r2SCAN run on TiNb2Al2 (P4/mbm), substitutional Mn on the Ti site, sublattice concentration 1/6 (remark: doubtful) finished: total spin magnetic moment of the cell = 2.712 μB
HSE12s run on TiTaO4(001) surface (P2_1/c), t_film = 10.1 Å (remark: doubtful: it includes the strain energy of another functional's geometry) finished: specific surface energy = 1.5 J/m^2
optB88-vdW run on CaYPt2(110) surface (Amm2), t_film = 10.0 Å finished: electron work function = 3.0 eV
rVV10 run on MgSc2Br6 (C2/m), free-standing 2D crystal, 1-layer finished: near-Fermi-level density of states (DOS, window half-width ≈ 0.2 eV) = 0.690 states/eV per atom
BEEF-vdW run on V3Ag2(110) surface (I4/mmm), t_film = 8.5 Å finished: electron work function = 4.5 eV
rVV10 run on CaH12O6Cl2 (P321), N substituting for O (3-fold site), 1 in 12 (remark: doubtful: it includes the strain energy of another functional's geometry) finished: substitutional energy = 4.1 eV
HSE06 run on AuCu4 (C2/m), neutral vacant Au site, 30-atom host supercell finished: near-Fermi-level density of states (DOS, window half-width ≈ 0.4 eV) = 0.222 states/eV per atom
vdW-DF2 run on BaSrNiBiO6 (I-4m2) finished: near-Fermi-level density of states (DOS, window half-width ≈ 0.4 eV) = 0.347 states/eV per atom